First-principles data

compound; symmetry; system; method; calculated E_gap [eV]
bismuth scandium telluride (BiScTe3); R3m, no. 160; 2D form, 1 ML; evGW0@r2SCAN; 1.02
copper zirconium sulfide (Cu2ZrS3); Cm, no. 8; -; hybrid DFT (HSE06); 1.03